crystal & space group & case & functional & remark & energy of formation [eV per atom] & lab value \\
\hline
Au2Ag & P-3m1 & - & PBEsol+D3(BJ) & - & -0.04 & - \\
Pb4Hf2ZrNbO12 & I4/mmm & - & DFT (PBE) & - & -2.39 & - \\
monoclinic MoNbSe$_{4}$ & #8 & two-dimensional (2D) nanosheet, 1 layer thick & PBE+D3(BJ) & - & -0.64 & - \\
trigonal cesium hexafluorotitanate(IV) & #164 & - & DFT-LDA & - & -3.51 & - \\
Co2NiCu2Al5 & P4mm & - & DFT (PBEsol) & - & -0.49 & - \\
monoclinic TiTaS$_{2}$Se$_{2}$ & #12 & - & DFT (PBE) & doubtful: it includes the strain energy of another functional's geometry & -1.10 & - \\
cubic rubidium silicofluoride & #225 & - & r2SCAN meta-GGA & - & -3.42 & formation enthalpy -2838 kJ/mol (single crystal, 298 K) \\
orthorhombic TiGeSi & #43 & - & PET-OMAD-S (machine-learned potential) & - & -0.58 & - \\
Ga2NP & P3m1 & - & MACE-MPA-0 (machine-learned potential) & - & -0.21 & - \\
cubic strontium difluoride & - & - & r2SCAN meta-GGA & doubtful: it includes the strain energy of another functional's geometry & -4.26 & formation enthalpy -1216.3 kJ/mol (298 K) \\
PdTa2S3Te2Se & - & sheet & MACE-MPA-0 (machine-learned potential) & - & -0.66 & - \\
rhombohedral MoSeTe & #160 & - & DFT-LDA & doubtful: it includes the strain energy of another functional's geometry & -0.49 & - \\
orthorhombic Pb$_{4}$AuPd$_{3}$Na$_{4}$ & #21 & - & DFT (PBE) & doubtful: it includes the strain energy of another functional's geometry & -0.25 & - \\
monoclinic Sb$_{2}$AsNF & #12 & - & PET-MAD-S 1.6 (machine-learned potential) & - & -0.35 & - \\
Mg5Zn3Se6Te2 & P1 & - & DFT (PBE) & doubtful: it includes the strain energy of another functional's geometry & -0.94 & - \\
orthorhombic NiTiGeSi & #31 & - & r2SCAN meta-GGA & - & -0.39 & - \\
orthorhombic In$_{2}$ScYN$_{4}$ & #25 & - & DFT-LDA & - & -1.07 & - \\
tetragonal TiWO$_{4}$ & #119 & - & DFT (PBEsol) & - & -2.49 & - \\
Rb2Pd3Se4 & Fddd & - & PET-OMat-S (machine-learned potential) & - & -0.73 & - \\
monoclinic BiSbS$_{2}$Te & #10 & - & DFT-LDA & - & -0.22 & - \\
monoclinic NbTiGe$_{2}$Si$_{2}$ & #5 & - & DFT (PBEsol) & doubtful: it includes the strain energy of another functional's geometry & -0.54 & - \\
tetragonal GaAlAg$_{2}$Te$_{4}$ & #82 & - & r2SCAN meta-GGA & - & -0.39 & - \\
trigonal Cd$_{6}$S$_{5}$Se & #156 & - & r2SCAN+D3(BJ) & doubtful: it includes the strain energy of another functional's geometry & -0.82 & - \\
hexagonal gallium monoselenide & #187 & two-dimensional (2D) nanosheet, 1 layer thick & PBE+D3(BJ) & - & -0.50 & - \\
orthorhombic ordered NiGe$_{0.25}$Si$_{0.75}$ & #38 & - & DFT-LDA & doubtful: it includes the strain energy of another functional's geometry & -0.47 & - \\
orthorhombic cerium tritelluride & #63 & two-dimensional (2D) nanosheet, 1 layer thick & SevenNet-l3i5 (machine-learned potential) & doubtful: it includes the strain energy of another functional's geometry & -0.99 & - \\
rhombohedral CdK$_{4}$AsP & #160 & - & r2SCAN+D3(BJ)-ATM & - & -0.51 & - \\
orthorhombic RuCo & #63 & - & DFT (PBEsol) & - & 0.13 & - \\
monoclinic In$_{2}$Sb$_{2}$SeTe$_{5}$ & #8 & - & PBEsol+D3(BJ) & doubtful: it includes the strain energy of another functional's geometry & -0.18 & - \\
orthorhombic titanium disulphide & #29 & - & DFT (PBE) & - & -1.12 & TiS2 (A (low-temperature solid), P-3m1): formation enthalpy -407.1 kJ/mol (298 K) \\
orthorhombic ordered TaW$_{1.5}$Mo$_{0.5}$ & #35 & - & PET-OMat-S (machine-learned potential) & - & -0.04 & - \\
6H-cadmium diiodide & #164 & two-dimensional (2D) nanosheet, 1 layer thick & PBE+D3(BJ) & - & -0.81 & - \\